{"compound": "ZnPdY (001) surface", "space_group": "Pnma", "system": "Y-terminated, with Pd beneath", "method": "r²SCAN", "displacement of surface yttrium atoms away from the middle of the slab [Å]": -0.18}
{"compound": "Ba3Pd3In", "space_group": "Cmcm", "system": "(010) surface, ending in 2 Ba over Pd", "method": "r²SCAN", "displacement of surface barium atoms away from the middle of the slab [Å]": -0.33}
{"compound": "FeCsBP3O11 (001) surface", "space_group": "Pnma", "system": "terminated by 2 O, with O beneath", "method": "r²SCAN+U", "displacement of surface oxygen atoms away from the middle of the slab [Å]": -0.22}
{"compound": "kyawthuite (BiSbO4)", "space_group": "C2/c", "system": "(11-1) surface, ending in O over Bi and O", "method": "r²SCAN", "displacement of surface oxygen atoms away from the middle of the slab [Å]": -0.06}
{"compound": "Pt2Si (001) surface", "space_group": "I4/mmm", "system": "terminated by a half-occupied layer of Si, with 2 Pt beneath", "method": "r²SCAN", "displacement of surface silicon atoms away from the middle of the slab [Å]": -0.36}
{"compound": "In3TlS5 (100) surface", "space_group": "C2/m", "system": "TlS-terminated, with In beneath", "method": "r²SCAN", "displacement of surface thallium atoms away from the middle of the slab [Å]": -0.55, "displacement of surface sulfur atoms away from the middle of the slab [Å]": 0.42}
{"compound": "ZnCd2S3 (010) surface", "space_group": "Imm2", "system": "CdS-terminated, with ZnS beneath", "method": "r²SCAN", "displacement of surface sulfur atoms away from the middle of the slab [Å]": 0.16, "displacement of surface cadmium atoms away from the middle of the slab [Å]": -0.47}
{"compound": "AlSr2BaO4F (100) surface", "space_group": "I4/mcm", "system": "Sr-terminated, with 2 O beneath", "method": "r²SCAN", "displacement of surface strontium atoms away from the middle of the slab [Å]": -0.08}
{"compound": "Pd2Si", "space_group": "P-62m", "system": "(10-10) surface, ending in Pd over Si", "method": "r²SCAN", "displacement of surface palladium atoms away from the middle of the slab [Å]": -0.19}
{"compound": "Ga5CoY (100) surface", "space_group": "P4/mmm", "system": "terminated by a half-occupied layer of Ga, with YCoGa2 beneath", "method": "r²SCAN", "displacement of surface gallium atoms away from the middle of the slab [Å]": -0.02}
{"compound": "Ga2Pt2YLa (01-12) surface", "space_group": "P-3m1", "system": "Pt-terminated, with Ga beneath", "method": "r²SCAN", "displacement of surface platinum atoms away from the middle of the slab [Å]": -0.84}
{"compound": "L11 AgSbTe2 (10-11) surface", "system": "terminated by a half-occupied layer of Ag, with Te beneath", "method": "r²SCAN+rVV10", "displacement of surface silver atoms away from the middle of the slab [Å]": -1.80}
{"compound": "Nb(S2)(P2S6)", "space_group": "Cmce", "system": "(001) surface, ending in S over 2 S", "method": "r²SCAN+rVV10", "displacement of surface sulfur atoms away from the middle of the slab [Å]": 0.03}
{"compound": "Li4Nd3Ge4", "space_group": "Immm", "system": "(100) surface, ending in Li4Nd3Ge4 over Li4Nd3Ge4", "method": "r²SCAN", "displacement of surface lithium atoms away from the middle of the slab [Å]": 0.27, "displacement of surface neodymium atoms away from the middle of the slab [Å]": -0.17}
{"compound": "Co2NbZr (001) surface", "space_group": "P21/m", "system": "Zr-terminated, with Co beneath", "method": "r²SCAN", "displacement of surface zirconium atoms away from the middle of the slab [Å]": -0.20}
{"compound": "TaNiP8", "space_group": "P-31c", "system": "(0001) surface, ending in half a plane of Ni over P", "method": "r²SCAN", "displacement of surface nickel atoms away from the middle of the slab [Å]": -0.42}
{"compound": "Ti4GeSi7 (010) surface", "space_group": "P-1", "system": "GeSi3-terminated, with 4 Ti beneath", "method": "r²SCAN", "displacement of surface silicon atoms away from the middle of the slab [Å]": -0.17, "displacement of surface germanium atoms away from the middle of the slab [Å]": 0.03}
{"compound": "SI2O6 (001) surface", "space_group": "C2/c", "system": "O-terminated, with 2 O beneath", "method": "r²SCAN+rVV10", "displacement of surface oxygen atoms away from the middle of the slab [Å]": 0.00}
{"compound": "Ti3S4 (30-31) surface", "space_group": "P63/m", "system": "terminated by S (out of TiS2), with TiS (out of TiS2) and S beneath", "method": "r²SCAN", "displacement of surface sulfur atoms away from the middle of the slab [Å]": -0.01}
{"compound": "ScCu2", "space_group": "I4/mmm", "system": "(110) surface, ending in ScCu2 over ScCu2", "method": "r²SCAN", "displacement of surface copper atoms away from the middle of the slab [Å]": -0.15, "displacement of surface scandium atoms away from the middle of the slab [Å]": 0.14}
{"compound": "La6P2Se3S (11-2) surface", "space_group": "C2/m", "system": "La6P2Se3S-terminated, with La6P2Se3S beneath", "method": "r²SCAN+rVV10", "displacement of surface lanthanum atoms away from the middle of the slab [Å]": -0.15, "displacement of surface phosphorus atoms away from the middle of the slab [Å]": 0.01, "displacement of surface selenium atoms away from the middle of the slab [Å]": 0.12, "displacement of surface sulfur atoms away from the middle of the slab [Å]": 0.00}
{"compound": "MgP2O6", "space_group": "C2/c", "system": "(110) surface, ending in O over MgO", "method": "r²SCAN", "displacement of surface oxygen atoms away from the middle of the slab [Å]": 0.13}
{"compound": "MgRu2Ga2", "space_group": "P4/mbm", "system": "(100) surface, ending in half a plane of Mg over Ga", "method": "r²SCAN", "displacement of surface magnesium atoms away from the middle of the slab [Å]": -0.25}
{"compound": "Sn2Zn2Sr (11-2) surface", "space_group": "P21/m", "system": "ZnSn-terminated, with Zn beneath", "method": "r²SCAN", "displacement of surface tin atoms away from the middle of the slab [Å]": 0.25, "displacement of surface zinc atoms away from the middle of the slab [Å]": -0.26}